Calculations on the FeCoPt(100) surface (Imm2) (t_film = 6.6 Å) with RPBE yield a work function of 4.29 eV.
Calculations on a phosphorus-on-oxygen substitution in rutile GeO2 (P42/mnm) (sublattice concentration 1/16) with PBE yield a lattice constant a of 4.641 Å, a lattice constant c of 2.955 Å, a mean distance from the doped site to its 3 nearest neighbours of 2.217 Å and a change in volume per atom of 8.425 %.
Calculations on a 2D form of Hf2ZrS4Se2 (C2/m) (number of layers: 1) with LDA yield an ionization energy of 6.17 eV.
With PBE+D3(BJ), we obtain for HfVS4 (P2/m) an energy of formation of -1.27 eV/atom.
With EAM (force field), we obtain for a (110) slab of tetra-auricupride (AuCu) (t_film = 12.1 Å) a surface energy of 1.42 J/m2.
With HSE06@PBE, we obtain for a neutral lead-on-cadmium antisite (next to 6 Te) in Pb3Cd2S3Te2 (Cm) (calculated in a cell of 30 atoms) a calculated widest gap near the Fermi level of 1.153 eV and a calculated gap between filled and empty levels of 1.153 eV.
Calculations on a gallium-on-silicon substitution (site 2 of 2) in ScSi2TaO8 (I-4m2) (sublattice concentration 1/6) with r2SCAN yield a lattice constant a of 6.504 Å, a lattice constant c of 6.016 Å, a mean distance from the doped site to its 4 nearest neighbours of 1.796 Å and a change in volume per atom of 1.989 %.
With HSE06@PBE, we obtain for the (110) surface of HfSiO4 (I41/amd) (9.4 Å film) a calculated smallest direct gap of 6.140 eV.
With LDA, we obtain for the Cs2TeI6(111) surface (Fm-3m) (t_film = 20.1 Å) an electron affinity of 4.58 eV.
With r²SCAN+rVV10, we obtain for a neutral tungsten vacancy defect in WZrSeTe3 (P3m1) (calculated in a cell of 24 atoms) a density of states within about 0.4 eV of the Fermi level of 0.560 states/eV per atom.
With r2SCAN, we obtain for LuOCl (P4/nmm) a calculated band gap of 5.09 eV.
Calculations on the NiCu3(11-20) surface (R-3m) (t_film = 6.2 Å) with MEAM (force field) yield a surface energy of 1.53 J/m2.